Benchmark for Li2SiF6 (P321)

### Lattice constant a
| source | value | notes |
|---|---|---|
| HSE06 | 8.226 Å | calculated |
| r2SCAN | 8.165 Å | calculated |
| experiment | 8.219 Å | trigonal, X-ray diffraction |
| experiment | 8.22 Å | hexagonal |